H interstitial defect in a low-density amorphous InGaZnO4 network (5.53 g cm⁻³), avg. over O sites with 1 O–In, 2 O–Ga and 1 O–Zn bonds / r²SCAN (remark: a learned potential made the glass; not checked against measurements) / ΔE relative to the O-site average, q = +1 0.22 eV